Computed values

Crystal	Symmetry	Method	Smallest first-neighbour distance of palladium [Å]	Longest Pd bond length in the first coordination shell [Å]
Pd2Cl5F3	Cm	DFT-r2SCAN	1.868	2.454
monoclinic LaY3Pd4O10	Pm, no. 6	DFT-r2SCAN	2.009	2.064
monoclinic PtPdSe4	P21/c, no. 14	r2SCAN+rVV10	2.444	2.456
monoclinic V2Pd8NiRu	C2/m, no. 12	DFT-r2SCAN	2.657	2.764